Computed values

Calculations on the reaction Ru(EtCp)2 → C14H17Ru* + H* (by C-H scission; Ru(EtCp)2 = bis(ethylcyclopentadienyl)ruthenium) at a full inhibitor layer of methanesulfonic acid (bound by MeSO3H → CH3SO3* + ½ H2; 5.7 per nm²) on Ru (0001), bare (1.57 nm² surface unit cell, gas-phase pressure of 10 Pa) with transition-state theory on r²SCAN+rVV10 (remark: not checked against measurements; an inhibitor lifts off the surface, over an unknown barrier; includes a rearrangement of the surface; the inhibitors move aside, over an unknown barrier; with estimated vibrations) yield an activation energy of the reaction from the adsorbed state, from the local Arrhenius slope at 250 °C of 2.09 eV, a base-10 logarithm of the Arrhenius A factor for reaction from the adsorbed precursor state in s⁻¹ at 250 °C of 12.8, a common logarithm of the forward reaction rate coefficient (per second, from the adsorbed state) at 250 °C of -7.3, a log10 of the back-reaction rate constant in s⁻¹ at 250 °C of 6.6 and a log10 of the reactive sticking coefficient at 250 °C of -18.5.
Calculations on the reaction PhCOOH → C7H5O2* + H* (by O-H scission, opening one of the surface's Si-N bonds; PhCOOH = benzoic acid) on amorphous Si₃N₄, surface groups: 4.3 NH₂/nm² + 4.3 NH/nm² (1.16 nm² surface unit cell, gas-phase pressure of 10 Pa) with transition-state theory on r²SCAN+rVV10 (remark: this method missed its lab check on sticking probabilities; its edge-sharing tetrahedra may be unusually reactive; one patch of a glass that a learned potential made; the saddle covers only part of the step; the slab has a lower form; with estimated vibrations) yield an activation energy of the reaction from the adsorbed state, from the local Arrhenius slope at 250 °C of 0.52 eV, a base-10 logarithm of the Arrhenius A factor for reaction from the adsorbed precursor state in s⁻¹ at 250 °C of 12.8, a common logarithm of the forward reaction rate coefficient (per second, from the adsorbed state) at 250 °C of 7.8, a log10 of the back-reaction rate constant in s⁻¹ at 250 °C of 6.2 and a log10 of the one-way (forward) rate per site in s⁻¹ at 250 °C, with no reverse reaction of 4.2.
With transition-state theory on rev-vdW-DF2//r²SCAN+rVV10, we obtain for the reaction Hf(MeCp)2Me(OMe) → C14H19HfO* + H* (by C-H scission; Hf(MeCp)2Me(OMe) = methoxo(methyl)bis(methylcyclopentadienyl)hafnium) at a full inhibitor layer of (dimethylamino)trimethylsilane (bound by SiMe3(NMe2) → SiC5H14N* + ½ H2; 2.0 per nm²) on W (110), bare (1.48 nm² surface unit cell, gas-phase pressure of 10 Pa) (remark: not checked against measurements; from a constrained structure, not a true saddle; the inhibitors move aside, over an unknown barrier; the top may be a constrained point on the way into the layer; with estimated vibrations) an activation energy of the reaction from the adsorbed state, from the local Arrhenius slope at 250 °C of 0.73 eV, a common logarithm of the forward reaction rate coefficient (per second, from the adsorbed state) at 250 °C of 3.0, a log10 of the back-reaction rate constant in s⁻¹ at 250 °C of 4.9 and a log10 of the reactive sticking coefficient at 250 °C of -11.6.
Calculations on the reaction [C5H7O2]* + Hf(NEtMe)4 → NEtMe* + [C5H7O2]Hf(NEtMe)3* (Hf(NEtMe)4 = tetrakis(ethylmethylamido)hafnium) at a full inhibitor layer of acetylacetone (enol) (bound by Hacac → C5H7O2* + ½ H2; 2.7 per nm²), less one molecule per cell, on Cu (111), bare (1.48 nm² surface unit cell, gas-phase pressure of 10 Pa) with transition-state theory on r²SCAN+rVV10 (remark: not checked against measurements; from a constrained structure, not a true saddle; with estimated vibrations) yield an activation energy of the reaction from the adsorbed state, from the local Arrhenius slope at 250 °C of 0.02 eV, a base-10 logarithm of the Arrhenius A factor for reaction from the adsorbed precursor state in s⁻¹ at 250 °C of 12.4, a common logarithm of the forward reaction rate coefficient (per second, from the adsorbed state) at 250 °C of 12.2 and a log10 of the one-way (forward) rate per site in s⁻¹ at 250 °C, with no reverse reaction of 4.1.